First-principles data

When TaWN2 in Imm2 is calculated with DFT (PBE), the a-axis lattice constant is 2.924 Å, the unit-cell parameter b is 5.777 Å, the unit-cell parameter c is 5.041 Å, the crystal density is 15.32 g/cm^3, the average distance from each atom to its closest neighbor is 2.206 Å and the distance from tungsten to the closest atom in its first coordination shell is 2.204 Å. We ran DFT (PBEsol) on Mg2ZnO3 in I4/mmm (+1.6% biaxial strain in the (001) plane) and found that its a-axis lattice constant is 3.044 Å, its unit-cell parameter c is 12.52 Å, its crystal density is 4.636 g/cm^3, its average distance from each atom to its closest neighbor is 2.082 Å, its distance from magnesium to the closest atom in its first coordination shell is 2.070 Å and its maximum first-shell bond length around magnesium is 2.153 Å. We ran DFT (PBEsol) on a 2D form of ordered Sn0.5Ge0.5Se2 and found that its a-axis lattice constant is 3.690 Å, its unit-cell parameter b is 6.390 Å, its average distance from each atom to its closest neighbor is 2.590 Å, its thickness t measured between outermost atomic centres is 3.121 Å, its distance from germanium to the closest atom in its first coordination shell is 2.561 Å and its maximum first-shell bond length around germanium is 2.586 Å. When Gd2Ir5NiC2 in P4/mbm is calculated with PBE+U, the a-axis lattice constant is 9.320 Å and the unit-cell parameter c is 3.288 Å.